| Crystal | Symmetry | System | Theory | Density of states within about 0.2 eV of the Fermi level [states/eV per atom] |
|---|---|---|---|---|
| Ti-Ga-Al compound TiGaAl | I41/amd, no. 141 | (001) slab, 18.0 Å film | r²SCAN+SOC | 0.419 |